Compound  System  Method  Remark  Initial state (IS) energy with the noninteracting neutral passivated defect and HCl gas molecule as the reference [eV]  Transition state (TS) energy with the non-interacting neutral passivated defect and HCl gas molecule as the reference [eV]  Reaction energy from isolated reactants to isolated products [eV]
Si dangling-bond defect of the Si_2O≡Si type near the interface of HfSiO4 on Si(001)  0.7 Å into the Si from interface 1, the upper (001) face of Si against HfSiO4, total charge 0, reaction: Si-H + HCl → Si-Cl + H2  r²SCAN+rVV10  one path at one site in one model; not checked against measurements  0.66  1.37  -0.71